First-principles data

| Crystal | Space group | Theory | Maximum PM-phase persistent d-shell moment [μ_B] | Largest equal-time local magnetic moment of any d shell [μ_B] | Ratio of the quasiparticle effective mass to the band mass |
|---|---|---|---|---|---|
| BeHgCuSe3 | Imm2 | PBEsol+DMFT | 0.020 | 0.411 | 1.009 |